Calculations on a Ga atom (bonded to 4 O at 1.82 to 1.88 Å) (the higher in coupling of 2 such) in low-density a-InGaZnO4 model with ρ = 5.24 g·cm⁻³ (defect-free, quenched sample 3) with r2SCAN with semicore states (remark: such values missed their lab check; a learned potential made the glass) yield a quadrupole coupling C_Q of ⁷¹Ga of 16.7 MHz.

With PBEsol, we obtain for the band of the Mo-O stretch of O bonded to Hf and Mo (the higher in wavenumber of 2 such; one mode per cell) at the reacting site after the step MoO2Cl2 → MoO2Cl* + Cl* on bare (-111) surface of monoclinic HfO2 (1.3 nm² cell) (remark: such values missed their lab check in r2SCAN+rVV10; the product may have lower forms) a harmonic wavenumber of 915 cm-1.

With r2SCAN+rVV10, we obtain for the band of the umbrella of CH3 bonded to N (3 modes per cell) at the reacting site after the step O-H* + Hf(NEtMe)4 → O-Hf(NEtMe)3* + HNEtMe on low-cristobalite SiO2(101) (single-silanol coverage: 4.9 nm⁻²) (1.6 nm² cell) (remark: not checked against measurements; the product may have lower forms) an infrared intensity (per cell, field normal to the surface) of 0.5 km/mol.

With rev-vdW-DF2, we obtain for MoF6* + B* → MoF5* + BF* over Mo(110) at an B precoverage of 23.2 per nm² (1.12 nm² cell) (remark: this method puts whole depositions too far uphill; a ligand has nearly left the adsorbed molecule) a reaction energy (each species adsorbed separately) of -2.09 eV.